{"formula": "Cu3SbSe4", "sg": "Pmn2_1", "case": "Te-for-Se substitution (Te_Se) (site 1 of 3), 1 of 16 replaced", "xc": "DFT-LDA", "remark": "doubtful: it includes the strain energy of another functional's geometry", "substitution energy E_sub [eV]": 0.38}
{"formula": "KNaEuNbO5", "sg": "P4/nmm", "case": "Sn-for-Nb substitution (Sn_Nb), 1 of 4 replaced", "xc": "HSE06 hybrid DFT", "remark": "doubtful: it includes the strain energy of another functional's geometry", "substitution energy E_sub [eV]": 8.04}
{"formula": "2H-MoTe2", "sg": "P63/mmc", "case": "Y substituting for Mo, 1 in 8", "xc": "PET-OMat-S (machine-learned potential)", "remark": "doubtful: it includes the strain energy of another functional's geometry", "substitution energy E_sub [eV]": -0.38}
{"formula": "LiSr3IrO6", "sg": "R-3c", "case": "Na-for-Sr substitution (Na_Sr), 1 of 12 replaced", "xc": "PET-OMat-S (machine-learned potential)", "substitution energy E_sub [eV]": 2.94}
{"formula": "YCoF5", "sg": "C2/c", "case": "O substituting for F (2-fold site), 1 in 20", "xc": "DFT (PBEsol)", "substitution energy E_sub [eV]": 1.89}
{"formula": "TaV2MoO6", "sg": "P1", "case": "F-for-O substitution (F_O) (site 2 of 2), 1 of 18 replaced", "xc": "SOGGA", "remark": "doubtful: it includes the strain energy of another functional's geometry", "substitution energy E_sub [eV]": 1.28}
{"formula": "Hf2ZrIr9", "sg": "P4/mmm", "case": "Ta-for-Hf substitution (Ta_Hf), 1 of 4 replaced", "xc": "DFT-LDA", "remark": "doubtful: it includes the strain energy of another functional's geometry", "substitution energy E_sub [eV]": 0.37}
{"formula": "Fe2TlS2", "sg": "I4/mmm", "case": "Ni substituting for Fe, 1 in 10", "xc": "MS0", "remark": "doubtful: it includes the strain energy of another functional's geometry", "substitution energy E_sub [eV]": 0.04}